Calculated properties

transgranular (lattice) diffusion of H in fcc Cu | PBEsol (remark: the same calculation in r2SCAN missed its lab check) | relative stability of substitutional H (energy above the lowest-energy H state there): 1.08 eV | energy penalty for interstitial occupancy by H relative to its most stable state there: 0.00 eV
H diffusion along the Σ3 (112)[1-10] symmetric tilt grain boundary in fcc Al | r²SCAN (remark: this method missed its lab check) | relative stability of substitutional H (energy above the lowest-energy H state there): 0.43 eV | energy penalty for interstitial occupancy by H relative to its most stable state there: 0.00 eV